Computed values

compound, space group, system, theory, remark, result
Ag1 In1 S4 Sn1, Imma, at T = 600 K, r2SCAN, -, cubic forces at classical thermal displacements percent of harmonic 27; four phonon percent of heat carrying phonons scattering 19; tunnelling percent of conductivity 22
O2 Sb2 Sr2 Te3, C2/m, -, r²SCAN with spin–orbit coupling, "The undoped crystal's own electrons and holes change the coefficient by 10 μV/K or more up to 10¹⁹ per cm³ at 600 K and up to 10¹⁹ at 900 K, and the second set's often at heavier doping and lower temperature too. Those values hang on the gap, and on giving electrons and holes the same relaxation time. r2SCAN usually makes a gap too narrow. HSE06 gives these bands a gap of 0.53 eV", undoped Seebeck coefficient with scattering by density of states (300 K) 506 μV/K; undoped Seebeck coefficient with scattering by density of states (600 K) 252 μV/K; undoped Seebeck coefficient with scattering by density of states (900 K) 172 μV/K
In1 O6 Sr2 Ta1, I4/m, -, r2SCAN, -, formation energy -2.97 eV per atom
Bi1 Cu1 S4 Zr1, Imma, p-type transport, HSE06 with spin–orbit coupling, -, Seebeck coefficient at 600 K (doping 1e+18 per cm³) 601 μV/K; Seebeck coefficient at 600 K (doping 1e+19 per cm³) 404 μV/K; Seebeck coefficient at 600 K (doping 1e+20 per cm³) 219 μV/K; Seebeck coefficient at 600 K (doping 1e+21 per cm³) 83 μV/K